First-principles data

- Cs2Li4Br3Cl3 (space group I222): PET-OMAD-S (machine-learned potential) volume 26.7 A^3/atom
- trigonal Ag1 Ca1 Pd2 Zn2 (space group P-3m1): DFT (PBEsol) volume 17.7 A^3/atom